Computed values

Na3F2Cl (C2/m) / r²SCAN / relative energy vs. Immm ordering: -9.113 meV/atom
Sn3SiO8 (Immm, No. 71), Imm2 order / PBEsol / relative energy vs. Immm ordering: 0.000 meV/atom